Compound	Case	Theory	Remark	Result
amorphous HfO2 with 6.7 OH/nm²	reaction O-H* + MoCl5 → O-MoCl4* + HCl at a full inhibitor layer of bis(dimethylamino)dimethylsilane (bound by SiMe2(NMe2)2 + H* → SiC4H12N* + C2H7N; 1.7 per nm²), less one molecule per cell,, 1.19 nm² of surface per supercell	optB88-vdW//r2SCAN+rVV10	not checked against measurements; one patch of a glass that a learned potential made	reaction energy (from the separated reactants to the adsorbed products) -1.84 eV; reaction energy (from the separated reactants to the separated products) -1.39 eV
bare TiN(100)	reaction Co(CO)3(NO) → Co(CO)2(NO)* + CO*, 1.16 nm² cell	RPBE//r2SCAN+rVV10	not checked against measurements; a structure isn't fully relaxed	reaction energy (from the separated reactants to the adsorbed products, with the surface annealed) -0.43 eV
bare RuO2(110)	reaction HfCl4 → HfCl3* + Cl* at a full inhibitor layer of aniline (bound by aniline → C6H6N* + H*; 1.7 per nm²), 1.18 nm² cell	rev-vdW-DF2//r2SCAN+rVV10	not checked against measurements; its electronic state is in doubt; r2SCAN+rVV10's magnetism here may be an artefact; the inhibitors move aside, over an unknown barrier	reaction energy (from the separated reactants to the adsorbed products) -2.81 eV
amorphous MoO3 with 4.1 OH per nm² (a model of molybdenum's native oxide), carrying the product of Ru(dmbd)(CO)3 → Ru(dmbd)(CO)2* + CO	reaction Ru(dmbd)(CO)2* + H2 → Ru(dmbd)(CO)(H2)* + CO, 1.46 nm² cell	rev-vdW-DF2//r2SCAN+rVV10	not checked against measurements; one patch of a glass that a learned potential made; the precursor's own reaction is doubtful	reaction energy (from the separated reactants to the separated products) 1.28 eV
H-terminated Si0.5Ge0.5(100)-(2×1) (one H per dimer atom)	reaction Si-H* + HfCp(NMe2)3 → Si-NMe2* + HfH(C5H5)(NMe2)2 (HfCp(NMe2)3 = (cyclopentadienyl)tris(dimethylamido)hafnium), 1.22 nm² of surface per supercell	r2SCAN+rVV10	not checked against measurements; one random arrangement of the alloy	reaction energy (from the separated reactants to the adsorbed products) -0.19 eV; reaction energy (from the separated reactants to the separated products) 0.29 eV; desorption energy of the gaseous product 0.49 eV
bare Cu(111)	reaction [C7H7N]H* + Ru(EtCp)2 → [C7H7N]Ru(EtCp)* + EtCpH (Ru(EtCp)2 = bis(ethylcyclopentadienyl)ruthenium) at a full inhibitor layer of p-toluidine (bound by toluidine → C7H8N* + ½ H2; 4.0 per nm²), less one molecule per cell,, 1.48 nm² cell	rev-vdW-DF2//r2SCAN+rVV10	not checked against measurements	reaction energy (from the separated reactants to the separated products) 0.05 eV
β-Si3N4(0001) surface with 6.0 Cl atoms and 6.0 NH groups per nm²	reaction Cl* + MoF6 → F* + MoF5Cl, 1.50 nm² of surface per supercell	r2SCAN+rVV10	not checked against measurements	reaction energy (from the separated reactants to the adsorbed products) -0.72 eV; reaction energy (from the separated reactants to the separated products) -0.39 eV; desorption energy of the gaseous product 0.33 eV
NH2/H-terminated Si(100)-(2×1) (one of each per dimer, all NH2 on the same side of the dimer row)	reaction N-H* + HfCl4 → N-HfCl3* + HCl, 1.18 nm² of surface per supercell	r2SCAN+rVV10	not checked against measurements	reaction energy (from the separated reactants to the separated products) 0.48 eV
Co native oxide surface model: wurtzite CoO(0001), 5.7 OH/nm², all bridging	reaction O-H* + HfCl4 → O-HfCl3* + HCl at a full inhibitor layer of 3-hexyne (bound by hexyne + H* → C6H11*; 2.8 per nm²), less one molecule per cell,, 1.40 nm² of surface per supercell	r2SCAN+rVV10	not checked against measurements	reaction energy (from the separated reactants to the separated products) -1.70 eV
W(110) + (2×1)-O(3-fold hollow) at θ = 1/2	reaction MoO2Cl2 → MoOCl2* + O* at a full inhibitor layer of aniline (bound by aniline → C6H6N* + ½ H2; 3.5 per nm²), 1.70 nm² of surface per supercell	optB88-vdW//r2SCAN+rVV10	not checked against measurements	reaction energy (from the separated reactants to the adsorbed products) -0.35 eV
Mo(110) + (2×1)-O(3-fold hollow) at θ = 1/2	reaction Ru(EtCp)2 → C14H17Ru* + H* (by C-H scission, on the surface's metal atoms; Ru(EtCp)2 = bis(ethylcyclopentadienyl)ruthenium) at a full inhibitor layer of butanethiol (bound by BuSH → C4H9S* + ½ H2; 5.0 per nm²), less one molecule per cell,, 1.82 nm² of surface per supercell	rev-vdW-DF2//r2SCAN+rVV10	not checked against measurements; the reference layer relaxed to a lower form	reaction energy (from the separated reactants to the adsorbed products) 1.70 eV
amorphous SiO2 with 4.1 OH/nm²	reaction O-H* + Ru(EtCp)2 → O-Ru(EtCp)* + EtCpH (Ru(EtCp)2 = bis(ethylcyclopentadienyl)ruthenium) at a full inhibitor layer of (tert-butyl)(dimethylamino)dimethylsilane (bound by SiMe2(tBu)(NMe2) + H* → SiC6H15* + C2H7N; 2.1 per nm²), 1.45 nm² of surface per supercell	rev-vdW-DF2//r2SCAN+rVV10	not checked against measurements; one patch of a glass that a learned potential made; the slab has a lower form	reaction energy (from the separated reactants to the adsorbed products) 1.68 eV
bare Ru(0001) slab	reaction RuO4 → RuO3* + O* at a full inhibitor layer of benzenethiol (bound by PhSH → C6H5S* + ½ H2; 1.9 per nm²), 1.57 nm² of surface per supercell	r2SCAN+rVV10	not checked against measurements; the inhibitors move aside, over an unknown barrier	reaction energy (from the separated reactants to the adsorbed products) -4.70 eV
bare Co(0001) slab	reaction CoCp(CO)2 → Co(C5H5)(CO)* + CO* (CoCp(CO)2 = dicarbonyl(cyclopentadienyl)cobalt) at a full inhibitor layer of acetylacetone (enol) (bound by Hacac → C5H7O2* + ½ H2; 2.7 per nm²), 1.47 nm² of surface per supercell	rev-vdW-DF2//r2SCAN+rVV10	not checked against measurements; the inhibitors move aside, over an unknown barrier	reaction energy (from the separated reactants to the adsorbed products) -0.93 eV
amorphous Ta2O5 (4.7 OH·nm⁻²) following chemisorption of Mo(cht)(CO)3 as Mo(cht)(CO)2* + CO	reaction Mo(cht)(CO)2* + H2 → Mo(cht)(CO)(H2)* + CO, 1.27 nm² of surface per supercell	r2SCAN+rVV10	not checked against measurements; one patch of a glass that a learned potential made; the slab has a lower form	reaction energy (from the separated reactants to the adsorbed products) 1.01 eV; reaction energy (from the separated reactants to the separated products) 1.49 eV; desorption energy of the gaseous product 0.48 eV
amorphous Al2O3 with 7.2 OH/nm²	reaction [C8H18O3P]H* + MoCl5 → [C8H18O3P]MoCl4* + HCl at a full inhibitor layer of octylphosphonic acid (bound by OctPO3H2 → OctPO3H2*; 4.5 per nm²), 1.11 nm² of surface per supercell	HSE06-D3(BJ)//r2SCAN+rVV10	not checked against measurements; a chelated product may be lower; one patch of a glass that a learned potential made; the reference layer relaxed to a lower form; the slab has a lower form	reaction energy (from the separated reactants to the separated products) 1.79 eV
hydroxylated hexagonal La2O3(0001) slab with a surface OH concentration of 10.0 nm⁻²	reaction O-H* + MoO2Cl2 → O-MoOCl2(OH)*, 1.20 nm² of surface per supercell	ωB97M-V//r2SCAN+rVV10	not checked against measurements; other bonds change too; the slab has a lower form; the surface has many forms, and lower ones may exist	reaction energy (from the separated reactants to the adsorbed products) -2.31 eV
clean TiSi2(001) with the C54 structure	reaction HfCp(OMe)3 → Hf(OMe)3* + C5H5* (HfCp(OMe)3 = (cyclopentadienyl)trimethoxohafnium), 1.57 nm² of surface per supercell	r2SCAN+rVV10	not checked against measurements; other bonds change too; the slab has a lower form	reaction energy (from the separated reactants to the adsorbed products) -3.21 eV
4H-SiC(0001) with each outermost Si atom capped by a single OH	reaction Ru(dmbd)(CO)3 → Ru(dmbd)(CO)2* + CO (Ru(dmbd)(CO)3 = tricarbonyl(2,3-dimethylbutadiene)ruthenium), 0.98 nm² of surface per supercell	HSE06-D3(BJ)//r2SCAN+rVV10	not checked against measurements; on the hexagonally stacked one of this polytype's two terraces	reaction energy (from the separated reactants to the separated products) 1.03 eV
uncovered cubic TaN(100) in a distorted form	reaction MoCl5 → MoCl4* + Cl* at a full inhibitor layer of pyridine (bound by pyridine → C5H4N* + ½ H2; 5.2 per nm²), less one molecule per cell,, 1.54 nm² of surface per supercell	optB88-vdW//r2SCAN+rVV10	not checked against measurements; its electronic state is in doubt; the ideal slab's distortion is peculiar to this cell	reaction energy (from the separated reactants to the adsorbed products) -2.55 eV
bare Pt(111) slab	reaction Ru(acac)3 → C15H20O6Ru* + H* (by C-H scission; Ru(acac)3 = tris(acetylacetonato)ruthenium), 1.67 nm² of surface per supercell	RPBE//r2SCAN+rVV10	not checked against measurements; its electronic state is in doubt	reaction energy (from the separated reactants to the adsorbed products) 1.28 eV